Relaxed structures from a DFT study of a free-standing (010) film of 6 cation layers cut from polar orthorhombic (Pca21) ZrO2; polar axis c, at -1.5% biaxial strain, bare

They can include metastable forms, forms that only their symmetry keeps from distorting, and reference structures, such as a clean host or a free molecule. Many lattices were held, and may come from another functional. Learned potentials proposed many of the starting structures, and made any amorphous part.

A film (24 O and 12 Zr atoms), relaxed in r2SCAN+rVV10:
36
Lattice="5.0084 0 0 0 5.1941 0 0 0 29.2" pbc="T T F"
O 2.436 3.825 6.975
O 4.983 1.39 7.189
Zr 1.268 5.133 7.911
Zr 3.682 2.617 8.085
O 4.765 4.2 8.779
O 2.374 1.255 9.014
O 2.35 3.878 9.56
O 4.732 1.704 9.922
Zr 3.651 5.182 10.506
Zr 1.277 2.613 10.812
O 0.278 4.394 11.411
O 2.626 1.298 11.803
O 2.67 3.918 12.1
O 0.315 1.88 12.634
Zr 1.317 5.183 13.132
Zr 3.642 2.659 13.461
O 4.559 4.621 13.989
O 2.361 1.248 14.523
O 2.138 3.844 14.649
O 4.534 2.276 15.298
Zr 3.68 0.038 15.753
Zr 1.382 2.489 16.073
O 0.515 0.317 16.537
O 2.894 3.872 17.122
O 2.689 1.284 17.361
O 0.478 3.163 17.825
Zr 1.396 5.058 18.381
Zr 3.76 2.539 18.687
O 4.79 0.746 19.213
O 2.452 3.809 19.658
O 2.47 1.247 20.16
O 4.875 3.492 20.41
Zr 3.794 5.086 21.09
Zr 1.395 2.58 21.279
O 0.091 1.116 21.973
O 2.561 3.881 22.225

A film (24 O and 12 Zr atoms), relaxed in r2SCAN+rVV10:
36
Lattice="5.0084 0 0 0 5.1941 0 0 0 29.4" pbc="T T F"
O 2.58 2.895 6.989
O 0.102 0.462 7.172
Zr 1.347 4.177 7.884
Zr 3.826 1.695 8.09
O 2.576 0.251 8.736
O 4.929 3.252 9.018
O 2.421 2.976 9.616
O 4.781 0.807 9.909
Zr 3.531 4.461 10.509
Zr 1.013 2.092 10.845
O 2.28 0.562 11.409
O 4.97 3.666 11.796
O 2.468 3.309 12.24
O 0.129 1.215 12.624
Zr 1.401 4.856 13.174
Zr 3.902 2.523 13.547
O 2.64 0.969 14.086
O 4.965 4.085 14.499
O 2.457 3.713 14.901
O 4.783 1.635 15.314
Zr 3.521 0.081 15.852
Zr 1.014 2.942 16.225
O 2.285 1.389 16.775
O 4.955 4.489 17.16
O 2.453 4.132 17.604
O 0.135 2.042 17.991
Zr 1.402 0.512 18.555
Zr 3.893 3.338 18.89
O 2.642 1.798 19.49
O 5.002 4.823 19.784
O 2.494 4.548 20.382
O 4.847 2.355 20.664
Zr 3.597 0.911 21.31
Zr 1.067 3.623 21.516
O 2.313 2.144 22.227
O 4.843 4.906 22.411
